{"formula": "LiPdPt4Sb", "sg": "P4/mmm", "xc": "PET-MAD-S 1.6 (machine-learned potential)", "formation energy [eV per atom]": -0.36}
{"formula": "Cd2Mg2S3Te", "sg": "R3m", "xc": "DFT (PBEsol)", "formation energy [eV per atom]": -0.83}
{"formula": "AlNbO4", "sg": "Cmcm", "xc": "GW (G0W0 from r²SCAN)", "calculated bandgap energy [eV]": 5.88}
{"formula": "Fe3In4Mn", "sg": "P4/mmm", "xc": "r²SCAN+rVV10", "remark": "doubtful: it relaxed to a cell whose proportions differ from the given one's by over 8%", "polycrystalline longitudinal elastic wave velocity v_l [km/s]": 4.329, "polycrystalline shear wave velocity [km/s]": 2.372, "Debye characteristic temperature from elastic data [K]": 306.5}
{"formula": "Fe6PdPt", "sg": "Cm", "xc": "DFT (r2SCAN)", "remark": "doubtful: it relaxed to a cell whose proportions differ from the given one's by over 8%", "calculated bandgap energy [eV]": 0.00}
{"formula": "HgGa2S2Se2", "sg": "P1", "xc": "DFT (r2SCAN)", "polycrystalline shear wave velocity [km/s]": 2.014, "Debye characteristic temperature from elastic data [K]": 229.5}
{"formula": "Al5CoPtTa", "sg": "Pmm2", "xc": "hybrid DFT (HSE06)", "lowest zone-centre optic mode frequency (negative when imaginary) [cm⁻¹]": 85.97}
{"formula": "PbS3Zn2", "sg": "P3m1", "xc": "AM05", "remark": "doubtful: it includes the strain energy of another functional's geometry", "formation energy [eV per atom]": -0.49}